At the r2SCAN meta-GGA level, an O atom (bonded to 1 In, 1 Ga and 1 Zn; 3.75 Å from the defect) at interstitial H (charge -1; as a hydroxyl; nearest metals Zn at 2.4 Å, Zn at 2.5 Å, Zn at 2.6 Å, In at 2.6 Å and Ga at 2.8 Å) in amorphous InGaZnO4 (remark: such values missed their lab check; a learned potential made the glass; it may ionize in a larger cell; metals trap two of the electrons, and in HSE06 such forms are almost never as stable as charge +1; the sign means little, as η is near 1) shows a ¹⁷O quadrupole coupling constant (C_Q) of -5.10 MHz and a quadrupole asymmetry parameter η of 0.92.